Calculated properties

| Compound | Symmetry | System | Theory | Electron affinity [eV] |
|---|---|---|---|---|
| CsRbZn2P2 | P-3m1 | (11-20) surface, 6.1 Å film | r²SCAN+D3(BJ)-ATM | 2.2 |